DFT results

Task: estimate the PW6B95-D3(BJ)//ωB97X-D3(BJ) result for the gas-phase reaction NH3 + Si(OCH3)(OSiH3)3 → Si(OH)(OSiH3)3 + CH3NH2 (second reactant: a molecular model of a methoxy group; surface modeled: silica) (remark: not checked against measurements).
Answer: enthalpy of activation at 298 K (singlet pathway, from separated reactants) 282.7 kJ mol⁻¹

Task: estimate the ωB97M-V//ωB97X-D3(BJ) result for the gas-phase reaction Hf(CH3O)(MeCp)2(CH3) + cyclo[NHSiH2NHSiH2] → Hf(cyclo[NSiH2NHSiH2])(MeCp)2(CH3) + CH3OH (second reactant: a molecular model of a silazane ring of two Si; surface modeled: silicon nitride) (remark: not checked against measurements; a structure keeps a stray imaginary mode).
Answer: molar reaction enthalpy ΔrH at T = 298 K 32.8 kJ mol⁻¹, ΔG of reaction at 100 °C and 1 bar 40.8 kJ mol⁻¹, ΔG of reaction at 200 °C and 1 bar 43.1 kJ mol⁻¹, ΔG of reaction at 300 °C and 1 bar 45.5 kJ mol⁻¹ and ΔG of reaction at 400 °C and 1 bar 48.0 kJ mol⁻¹